With DFT (PBEsol), we obtain for rhombohedral Pb₂Y₂ZnW₂O₁₂ [R-3, rhombohedral] (-0.5% biaxial strain in the (0001) plane) an electron band mass of 1.65 m₀. With DFT (PBEsol), we obtain for AgAu3Hg4S4 [P-1] (+1.5% biaxial strain in the (100) plane) a volume of 24.0 Å³/atom. With DFT (PBEsol), we obtain for orthorhombic gold cadmium mercury bromide Au₄CdHgBr₈ [Amm2, orthorhombic] (remark: doubtful: it relaxed to a cell whose proportions differ from the given one's by over 8%) a lowest optical-branch frequency at the BZ center (negative for an imaginary mode) of -38.64 1/cm, an average high-frequency dielectric constant of 5.127, a photon energy at which the absorption coefficient reaches 10 μm⁻¹ of 2.957 eV, an optical reflectance for 589 nm light of 20.51 %, a real part of the complex refractive index at 589 nm of 2.650 and an absorption index k at 589 nm of 0.109. With rVV10, we obtain for hexachlorobenzene (C₆Cl₆) (remark: doubtful) a hole eff. mass (directional harmonic avg.) of 1.863 m₀. With SOGGA11, we obtain for orthorhombic intermetallic TiTaMoCo [Imm2, orthorhombic] a mean density of states in a window of roughly ±0.2 eV centred on E_F of 1.184 states/eV per atom, an avg. Fermi velocity v_F of 2.608 10⁵ m/s, a spin polarisation near the Fermi level of 3.15 % and a largest on-site spin moment of 0.179 Bohr magnetons. Calculations on WZ InAs (+2% uniaxial strain along [0001]) with PET-MAD-S 1.6 (machine-learned potential) yield an energy relative to the unstrained structure of 3.429 meV atom⁻¹ and a longitudinal stress in uniaxial tension (+) or compression (−) of 1.936 GPa. Calculations on hexagonal silver nickel sulfide AgNiS₂ [P6₃/mmc, hexagonal] with rMS-RPBEl yield a volume of 17.7 Å³/atom. Calculations on orthorhombic intermetallic MnFe₃Pd₃Ni [Pmm2, orthorhombic] with v2-sregTM yield a net magnetization of 1.75 μB/atom. Calculations on orthorhombic lead tin sulfide Pb₂SnS₃ [Amm2, orthorhombic] with DFT (PBEsol) yield an enthalpy of formation of -0.52 eV per atom. With r2SCAN-L, we obtain for C8H6N2O2S4 [P-1] (at 1 GPa) an electron band mass of 0.99 m₀. With DFT (PBEsol), we obtain for rhombohedral intermetallic Ca₄CdSn₂ [R-3m, rhombohedral] (on the lattice of Ca4ZnSn2) a mean density of states in a window of roughly ±0.2 eV centred on E_F of 0.224 states/eV per atom. Calculations on hexagonal intermetallic VGa₂ [P6₂22, hexagonal] with DFT (PBEsol) (remark: without LO-TO splitting) yield a highest Γ-point phonon frequency of 296 1/cm. Calculations on Mn2CoAl [F-43m] with N12 (remark: doubtful) yield an enthalpy of formation of -0.33 eV per atom. Calculations on AgZnAsO4 [I-4] with HSE06 hybrid DFT yield a theoretical bandgap of 2.81 eV. Calculations on Cr2InTaO6 [R3] with r2SCAN meta-GGA yield a crystal density of 7.183 g/cm3, an average nearest-neighbor distance of 2.009 Å, a lattice constant a of 5.201 Å, a unit-cell parameter c of 14.67 Å and a mean first-shell distance at the Cr site of 2.134 Å. With r2SCAN+D3(BJ), we obtain for monoclinic C₁₈H₁₆S₂ [P2₁/c, monoclinic] (at 1.5 GPa) (remark: doubtful: two programs disagree under rVV10) a hole eff. mass (directional harmonic avg.) of 3.194 m₀.